Computed values

Crystal & Space group & Theory & Remark & Result \\
\hline
tetragonal EuBiO$_{2}$Br$_{2}$ & P4mm & r2SCAN+rVV10 & the magnetic order is undecided & maximum on-site magnetic moment 6.04 Bohr magnetons; saturation magnetization 0.57 T; abs((N_↑ − N_↓)/(N_↑ + N_↓)) at E$_{F}$ 97 %; energy change from FM to the most stable non-FM ordering 1 meV per magnetic atom \\
tetragonal EuB$_{2}$C$_{2}$ & I4/mcm & GGA-PBE & - & maximum on-site magnetic moment 6.53 Bohr magnetons; saturation magnetization 0.00 T; abs((N_↑ − N_↓)/(N_↑ + N_↓)) at E$_{F}$ 0.0 %; energy change from FM to the most stable non-FM ordering -19 meV per magnetic atom \\
tetragonal KEuSi$_{2}$O$_{6}$ & P4/mmm & r²SCAN & - & maximum on-site magnetic moment 6.03 Bohr magnetons; saturation magnetization 0.00 T \\
CsFeCrF7 & P21 & r2SCAN+U & the magnetic order is undecided & maximum on-site magnetic moment 4.05 Bohr magnetons; saturation magnetization 0.16 T; energy change from FM to the most stable non-FM ordering -11 meV per magnetic atom \\
monoclinic Y$_{2}$Co$_{2}$H$_{7}$ & C2/m & r²SCAN & - & maximum on-site magnetic moment 1.14 Bohr magnetons; saturation magnetization 0.00 T; abs((N_↑ − N_↓)/(N_↑ + N_↓)) at E$_{F}$ 0.0 %; energy change from FM to the most stable non-FM ordering -23.9 meV per magnetic atom \\
Np3Ir3Ga8 & C2/m & r²SCAN & - & maximum on-site magnetic moment 3.79 Bohr magnetons; saturation magnetization 0.00 T; abs((N_↑ − N_↓)/(N_↑ + N_↓)) at E$_{F}$ 0.0 %; energy change from FM to the most stable non-FM ordering -6 meV per magnetic atom \\
TiZr2I6 & P21/m, monoclinic & r2SCAN+rVV10 & - & maximum on-site magnetic moment 1.16 Bohr magnetons; saturation magnetization 0.00 T \\
orthorhombic K$_{4}$CrAgAs$_{2}$ & Pmma & r2SCAN+rVV10 & - & maximum on-site magnetic moment 3.74 Bohr magnetons; saturation magnetization 0.00 T; energy change from FM to the most stable non-FM ordering -126 meV per magnetic atom \\